Simulation summary

Task: estimate the harmonic transition-state theory on RPBE//rev-vdW-DF2 result for Al(C<sub>2</sub>H<sub>5</sub>)F* → AlF* + C<sub>2</sub>H<sub>5</sub>* on Al/Co-terminated CoAl(110).
Answer: 200 °C forward rate constant, log10(k/s⁻¹) 7.6, 300 °C forward rate constant, log10(k/s⁻¹) 8.4, 400 °C forward rate constant, log10(k/s⁻¹) 8.9 and log10(k<sub>rev</sub>/s⁻¹) at 300 °C, per site at unit coverages 8.4

Task: estimate the DFT (r2SCAN) result for substitutional Mo on the Ti site in amorphous Ti<sub>42</sub>C<sub>17</sub>N<sub>41</sub> (avg. over sites) (remark: not checked against measurements; a learned potential made the glass).
Answer: formation energy of the substitutional atom, bulk Mo and Ti references 2.36 eV

Task: estimate the HISS result for interstitial H near the interface of SiO2 on the polar faces of 4H-SiC (model 3) (5.0 Å into the 4H-SiC from interface 1, the Si face, (0001), of 4H-SiC against SiO2, bonded to 1 C + 1 Si at charge +1, bonded to 4 Si at charge -1) (remark: one site in one model; shallow levels aren't counted; its depth differs with its charge).
Answer: thermodynamically stable charge state with E<sub>F</sub> at the 4H-SiC valence band maximum 1 e and stable charge state at the CBM of 4H-SiC -1 e

Task: estimate the ωB97M-V//ωB97X-D3(BJ) result for dissociative electron capture by gaseous ZrF<sub>3</sub>(NH<sub>2</sub>) to form the ZrF<sub>3</sub>⁻ anion and neutral NH<sub>2</sub> (remark: not checked against measurements).
Answer: thermodynamic energy threshold E<sub>thr</sub> at 0 K 3.35 eV

Q: What does DFT (r2SCAN) give for wurtzite Al0.75Sc0.25N with Hf on 2.08% of the cation sites and C on 2.08% of the anion sites (stress-free, one quasi-random Al35Sc12HfCN47 cell) (remark: not checked against measurements)?
A: The a-axis length is 3.240 Å and the c lattice parameter is 5.005 Å.

Q: What does HSE06 (partly with r²SCAN force constants) + T-matrix and Boltzmann transport give for Fe on the C site in zinc-blende CSi (defect charge +2, 2S = 2, off-center Fe (vacancy-interstitial-like geometry), n<sub>def</sub> = 1×10²⁰ cm⁻³, phonon-carrier scattering not included) (remark: the same calculation in r2SCAN missed its lab check on dopants that give free carriers; the defect's scattering is probably a little low; leaves out scattering by the defect's spin or reorientation; from a small supercell, whose images affect the defect strongly)?
A: The avg. phonon-defect relaxation rate 1/τ<sub>def</sub> (f = 2 THz) is 0.51 ns⁻¹, the avg. phonon-defect relaxation rate 1/τ<sub>def</sub> (f = 3 THz) is 5.3 ns⁻¹, the avg. phonon-defect relaxation rate 1/τ<sub>def</sub> (f = 4 THz) is 200 ns⁻¹, the avg. phonon-defect relaxation rate 1/τ<sub>def</sub> (f = 6 THz) is 130 ns⁻¹, the avg. phonon-defect relaxation rate 1/τ<sub>def</sub> (f = 8 THz) is 170 ns⁻¹ and the avg. phonon-defect relaxation rate 1/τ<sub>def</sub> (f = 12 THz) is 140 ns⁻¹.

Task: estimate the ωB97M-V/SMD//B3LYP-D4 with no outer waters and a literature proton hydration energy result for the formation of [Sn(OH)<sub>6</sub>]²⁻(aq) and H⁺(aq) from [Sn(OH)<sub>5</sub>(H<sub>2</sub>O)]⁻(aq) (remark: this method missed its lab check; the method's mean absolute error on like measurements is 4.1 log units).
Answer: acidity constant pK_a at 25 °C 10.2 and standard molar Gibbs energy of reaction at 25 °C 58.1 kJ/mol

Q: What does r²SCAN-D4//ωB97X-D3(BJ) give for the gas-phase dissociative ionization e⁻ + MoCp(allyl) → Mo(allyl)⁺ + Cp + 2 e⁻ (remark: not checked against measurements; a ground state's spin is unsure)?
A: The thermodynamic energy threshold E<sub>thr</sub> at 0 K is 10.03 eV.